When FeSn2 [Fddd] is calculated with PBEsol, the lowest q = 0 optical phonon frequency ν$_{opt}$ (minus sign if imaginary) is 58.74 cm^-1. When PtSiGe [P4/nmm] is calculated with LDA, the DOS within ~0.4 eV of E$_{F}$ is 0.345 states/eV per atom. When CdHgGe$_{2}$P$_{3}$As [P1, triclinic] is calculated with r²SCAN, the mean atomic volume is 23.1 Å^3/atom. We ran PBEsol on Mg$_{4}$AuCu$_{2}$Ga [R$\bar{3}$m, rhombohedral] and found that its B$_{0}$ is 74 GPa. We ran PET-OMat-S (machine-learned potential) on La$_{4}$PtPS$_{2}$ [P2/m, monoclinic] and found that its shear modulus (VRH average) is 26.36 GPa, its E$_{VRH}$ is 70.45 GPa, its VRH Poisson's ratio is 0.336, its isotropic aggregate V$_{P}$ is 4.034 km/s, its S-wave velocity of the polycrystalline material is 2.004 km/s and its θ$_{D}$ from elastic constants is 223.9 K. We ran BEEF-vdW on Fe2Co5Ni5 [C2/m] (+1% biaxial strain in the (010) plane) and found that its total magnetic moment per atom is 1.37 μB/atom. When As$_{8}$Te$_{3}$ [R$\bar{3}$m, rhombohedral] (-4.5% biaxial strain in (0001), no Poisson relaxation) is calculated with r2SCAN+D3(BJ) (remark: doubtful: two programs disagree under rev-vdW-DF2), the E(ε) − E(0) is 48.41 meV atom⁻¹. When YBiS [P4/nmm, tetragonal] is calculated with PBEsol, the ρ$_{calc}$ is 7.387 g/cc, the mean nearest-neighbor separation is 2.764 Å, the lattice parameter a is 4.158 Å, the unit cell dimension c is 8.579 Å and the average nearest-neighbor distance at the 2-coordinate Bi site is 2.940 Å.